DFT results

Compound	Space group	Functional	Result
Cs3 O2 S2 V1	#44	r2SCAN+rVV10	nearest-neighbour bond length d(V–O) 1.67 angstrom; nearest-neighbour bond length d(V–S) 2.20 angstrom; nearest-neighbour bond length d(Cs–O) 2.85 angstrom; nearest-neighbour bond length d(Cs–S) 3.30 angstrom
lithium magnesium palladium antimonide (LiMgPdSb)	#216	r²SCAN	nearest-neighbour bond length d(Li–Mg) 2.82 angstrom; nearest-neighbour bond length d(Li–Sb) 2.82 angstrom; nearest-neighbour bond length d(Mg–Pd) 2.82 angstrom
niobium rhodium silicide (Nb2Rh5Si)	#55	r²SCAN	nearest-neighbour bond length d(Rh–Si) 2.47 angstrom; nearest-neighbour bond length d(Nb–Rh) 2.64 angstrom
CaSnB12	Fm-3m	r²SCAN	distance between nearest boron atoms 1.69 angstrom; nearest-neighbour bond length d(Ca–B) 3.06 angstrom; nearest-neighbour bond length d(Sn–B) 3.06 angstrom
NiCu4Au3	I4/mmm	r²SCAN	nearest-neighbour bond length d(Cu–Au) 2.59 angstrom; nearest-neighbour bond length d(Ni–Cu) 2.59 angstrom
NpMo2O6	P42/mnm	r2SCAN+U	nearest-neighbour bond length d(Mo–O) 2.05 angstrom; nearest-neighbour bond length d(Np–O) 2.17 angstrom
cobalt chromium telluride (CoCr2Te4)	#12	r²SCAN	nearest-neighbour bond length d(Co–Te) 2.70 angstrom; nearest-neighbour bond length d(Cr–Te) 2.71 angstrom
Y2Pd3Au3	R32	r²SCAN	nearest-neighbour bond length d(Pd–Au) 2.68 angstrom; nearest-neighbour bond length d(Y–Pd) 2.96 angstrom